1. SrMg2P2O8 (R-3): r2SCAN+D4 static dielectric constant 10.1
2. Zn2Sn3O8 (C2/m): GGA-PBEsol formation energy -1.57 eV/atom
3. ScAuGe (F-43m): GGA-PBEsol formation energy -0.75 eV/atom
4. SrCd2Si2 (I4/mmm): GGA-PBEsol resistivity from phonons at 300 K (in the basal plane) 29.98 μΩ cm, resistivity from phonons at 300 K (along c) 36.12 μΩ cm, electron-phonon coupling constant λ 0.378, electrons' mean free path at 300 K 8.579 nm
5. NbNi (P4/mmm), constrained to the VNi lattice: r2SCAN+SOC density of states within about 0.2 eV of the Fermi level 0.594 states/eV per atom, largest spin moment on one atom 0.005 μB
6. SrGe2Cl6 (C2/m): r2SCAN+rVV10 mean electron effective mass 0.62 m_e
7. CoCN2 (P63/mmc): PBEsol+DMFT largest lasting moment of a d shell in the paramagnet 0.413 μB, largest instantaneous moment of a d shell 1.373 μB, mass enhancement of the quasiparticles 1.808
8. La2NiP2 (I4/mmm), +3% biaxial strain in the (100) plane: GGA-PBEsol (remark: without LO-TO splitting) highest zone-center phonon frequency 392 cm-1
9. Zr2MoAu (Fm-3m): BEEF-vdW lowest optical phonon at the zone centre (negative if imaginary) 121.4 cm⁻¹
10. SnPt2Se6 (R-3): rev-vdW-DF2 density of states within about 0.4 eV of the Fermi level 0.168 states/eV per atom
11. CuSc3P2Te2 (P-4m2): GGA-PBEsol formation energy -0.78 eV/atom
12. Ni3Si (P63/mmc): HSE density of states within about 0.2 eV of the Fermi level 0.290 states/eV per atom